Calculations on a single magnesium atom on the (100) face of aluminum with r2SCAN+rVV10 yield a nearest Al neighbor distance at the minimum-energy binding site of 2.78 angstrom, an adsorption height at the most stable site, measured from the clean surface's topmost atom of 1.79 angstrom and an unsigned Hirshfeld spin moment of the adatom in its ground-state adsorption site of 0.00 Bohr magnetons.